With DFT-PBE, we obtain for SnSi3C4 in P-43m, cubic (under uniaxial strain of +0.5% in the [111] direction) an E_strained − E_unstrained of 0.370 meV atom⁻¹ and a σ_uniaxial (tensile > 0) of 2.074 GPa.